* tetragonal W5Mo4 intermetallic [I4/mmm], uniaxial strain ε = +3% along [110]: DFT-PBEsol electronic DOS in a window of about ±0.2 eV centered on the Fermi energy 0.527 states/eV per atom, E_strain 15.63 meV/atom, σ (uniaxial, tension positive) 10.48 GPa
* EuCoZn3 [Pm-3m], at 15 GPa: mBEEF (remark: doubtful) electronic DOS in a window of about ±0.2 eV centered on the Fermi energy 0.545 states/eV per atom, spin polarization around the Fermi energy 43.27 %, largest atomic spin magnetic moment 6.719 Bohr magnetons
* hexagonal TiSe2 (titanium selenide) [P63mc], +1.6% equibiaxial strain in (0001), other strain components zero: N12 (remark: doubtful: the average over energy may be far from the value at the Fermi level itself, and can even change the other way) electronic DOS in a window of about ±0.2 eV centered on the Fermi energy 0.363 states/eV per atom
* tetragonal SrAu5Zn intermetallic [I-4m2]: DFT-PBEsol electronic DOS in a window of about ±0.2 eV centered on the Fermi energy 0.398 states/eV per atom
* hexagonal Y3MnAl3Ga2 intermetallic [P-62m]: DFT-PBEsol electronic DOS in a window of about ±0.2 eV centered on the Fermi energy 0.545 states/eV per atom, spin polarization around the Fermi energy -48.74 %, largest atomic spin magnetic moment 2.643 Bohr magnetons
* cubic Nb7Ru intermetallic [Im-3m]: hybrid DFT (HSE06) electronic DOS in a window of about ±0.2 eV centered on the Fermi energy 0.947 states/eV per atom
* PuIn2 [Fd-3m]: DFT (LDA) (remark: doubtful: the average over energy may be far from the value at the Fermi level itself, and can even change the other way) electronic DOS in a window of about ±0.2 eV centered on the Fermi energy 2.513 states/eV per atom
* tetragonal Li2CaZrAs4 (lithium calcium zirconium arsenide) [P4mm], +1.5% equibiaxial strain in (110), other strain components zero: DFT (r2SCAN) electronic DOS in a window of about ±0.2 eV centered on the Fermi energy 0.316 states/eV per atom, E_strain 3.516 meV/atom, average in-plane stress (σ_xx + σ_yy)/2 (tensile > 0) 2.085 GPa
* hexagonal TiRuAs (titanium ruthenium arsenide) [P-62m]: DFT-PBEsol electronic DOS in a window of about ±0.2 eV centered on the Fermi energy 0.773 states/eV per atom
* K2TaBr6 [Fm-3m], -1.5% biaxial strain in the (001) plane: DFT (r2SCAN) electronic DOS in a window of about ±0.2 eV centered on the Fermi energy 0.954 states/eV per atom, E_strain 1.091 meV/atom, average in-plane stress (σ_xx + σ_yy)/2 (tensile > 0) -0.372 GPa
* cubic BiTe (bismuth telluride) [Fm-3m]: hybrid DFT (HSE06) (remark: doubtful) electronic DOS in a window of about ±0.2 eV centered on the Fermi energy 0.796 states/eV per atom
* orthorhombic Pd2Pt6Si (palladium platinum silicide) [Immm], [010] axis strained by -1.5%, remaining dimensions unchanged: DFT-PBEsol electronic DOS in a window of about ±0.2 eV centered on the Fermi energy 0.987 states/eV per atom, E_strain 4.269 meV/atom, σ (uniaxial, tension positive) -6.600 GPa
* tetragonal TiVGe (titanium vanadium germanide) [I4/mmm], under +6.75% shear between [100] and [001]: DFT (r2SCAN) electronic DOS in a window of about ±0.2 eV centered on the Fermi energy 0.540 states/eV per atom, E_strain 18.84 meV/atom, shear stress τ 5.905 GPa
* hexagonal ZnPbTi4N2 (zinc lead titanium nitride) [P-6m2]: r²SCAN+SOC electronic DOS in a window of about ±0.2 eV centered on the Fermi energy 0.579 states/eV per atom
* Mn2NiMoO6 [R3]: DFT-PBEsol (remark: doubtful) electronic DOS in a window of about ±0.2 eV centered on the Fermi energy 0.544 states/eV per atom, spin polarization around the Fermi energy -12.34 %, largest atomic spin magnetic moment 3.571 Bohr magnetons
* cubic LaPt4Ag intermetallic [F-43m]: DFT-PBEsol electronic DOS in a window of about ±0.2 eV centered on the Fermi energy 0.712 states/eV per atom, G_H 70.67 GPa, Young's modulus (Voigt–Reuss–Hill average) 187.6 GPa, elastic modulus C11 255.7 GPa, elastic modulus C12 143.7 GPa, elastic modulus C44 82.54 GPa
* tetragonal InGa2 intermetallic [I4/mmm], uniaxial strain ε = +2% along [100]: MS-B86bl (remark: doubtful: the k-mesh, or the interpolation on it, may be too coarse) electronic DOS in a window of about ±0.2 eV centered on the Fermi energy 0.372 states/eV per atom, mean carrier speed at the Fermi energy 12.25 10⁵ m/s
* trigonal Nb3 S5 Se1 [P3m1], in the unit cell of Re3S5Se: r²SCAN+D3(BJ) electronic DOS in a window of about ±0.2 eV centered on the Fermi energy 0.875 states/eV per atom
* tetragonal TaMn2Ga intermetallic [P4/mmm]: DFT (LDA) electronic DOS in a window of about ±0.2 eV centered on the Fermi energy 0.768 states/eV per atom, mean carrier speed at the Fermi energy 2.441 10⁵ m/s, spin polarization around the Fermi energy -60.99 %, largest atomic spin magnetic moment 1.008 Bohr magnetons, spin-orbit-induced magnetic anisotropy energy (positive for an easy axis) 0.228 meV/atom, magnetocrystalline anisotropy energy per unit volume (positive values favor an easy axis) 2.878 MJ/m³
* trigonal Ru2Mn intermetallic [P-3m1]: DFT (LDA) (remark: not the ground state) electronic DOS in a window of about ±0.2 eV centered on the Fermi energy 1.556 states/eV per atom, mean carrier speed at the Fermi energy 2.929 10⁵ m/s, spin polarization around the Fermi energy 23.04 %, largest atomic spin magnetic moment 1.928 Bohr magnetons
* monoclinic ordered Tl2S0.5Se0.5 [C2/m], -2.4% equibiaxial strain in (010), other strain components zero: rVV10 electronic DOS in a window of about ±0.2 eV centered on the Fermi energy 0.080 states/eV per atom, E_strain 6.759 meV/atom, average in-plane stress (σ_xx + σ_yy)/2 (tensile > 0) -1.485 GPa
* orthorhombic As1 Se1 Ta1 [Immm], in the unit cell of TaAsTe: r²SCAN+SOC electronic DOS in a window of about ±0.2 eV centered on the Fermi energy 0.474 states/eV per atom
* tetragonal GdNiO2 (gadolinium nickel oxide) [P4/mmm], at 12 GPa: DFT-PBEsol electronic DOS in a window of about ±0.2 eV centered on the Fermi energy 0.331 states/eV per atom, mean carrier speed at the Fermi energy 4.700 10⁵ m/s, spin polarization around the Fermi energy -2.86 %, largest atomic spin magnetic moment 6.843 Bohr magnetons
* PtNiCu3Al5 [Cm]: DFT-PBEsol electronic DOS in a window of about ±0.2 eV centered on the Fermi energy 0.289 states/eV per atom